{"compound": "A-type La2O3", "system": "defect pair of N substituting for O and the La vacancy, charge +1, spin 1/2, on the O site with 4 La at a mean 2.39 Å, about C1 symmetry, nucleus: N with 2 O at 1.36 to 1.37 Å and 3 La at 2.96 to 3.26 Å, part of the defect and with the most spin", "method": "HSE", "principal component of A(¹⁴N) with the smallest absolute value [MHz]": 0.31, "intermediate-magnitude principal value of the ¹⁴N hyperfine tensor [MHz]": 2.27, "¹⁴N HFC tensor principal value of greatest magnitude [MHz]": 121, "core-polarization correction to the ¹⁴N Fermi-contact hyperfine coupling [MHz]": -39.0}
{"compound": "monoclinic HfO2(-111) with hydroxyl coverages of 2.3 OH/nm² (terminal) and 2.3 OH/nm² (bridging)", "system": "reaction O-H* + Zr(NMe2)4 → O-Zr(NMe2)3* + HNMe2 (first ligand exchange), 1.31 nm² surface cell", "method": "ωB97M-V//r²SCAN+rVV10", "remark": "r2SCAN+rVV10 missed its lab check on barriers; includes a rearrangement after desorption", "E_a,overall incl. desorption (largest energy increase from any state to a later one) [eV]": 0.11}
{"compound": "ordered Hf0.5Zr0.5O2", "space_group": "Pc, #7", "system": "defect pair of C substituting for O and F substituting for O, ordered phase of the alloy, minimum-energy defect configuration at each q", "method": "HSE", "remark": "not checked against measurements", "lowest eigenvalue of the elastic dipole tensor in charge state +1, with the Fermi level at the VBM (positive for lattice expansion) [eV]": 4.1, "intermediate principal value of the elastic dipole tensor (positive = expansive) for charge state +1, Fermi level at the VBM [eV]": 10.9, "maximum eigenvalue of the elastic dipole tensor P_ij for q = +1 and E_F = E_VBM (positive = expansive) [eV]": 15.7}
{"compound": "amorphous In-Ga-Zn oxide (In:Ga:Zn = 4:1:1)", "system": "O atom (bonded to 1 In and 2 Ga at 1.87 to 2.05 Å), defect-free, quenched sample 3", "method": "r²SCAN with semicore states", "remark": "such values missed their lab check; a learned potential made the glass", "¹⁷O quadrupole coupling C_Q (eQV_zz/h) [MHz]": 4.69}